First-principles data

* Fe3Tl2B2 (Cmmm): GGA-PBEsol density of states within about 0.2 eV of the Fermi level 0.629 states/eV per atom, spin polarisation near the Fermi level -37.22 %, largest spin moment on one atom 2.692 μB
* Hf2Nb2WC5 (R-3m): PBEsol+DMFT computed band gap 0.00 eV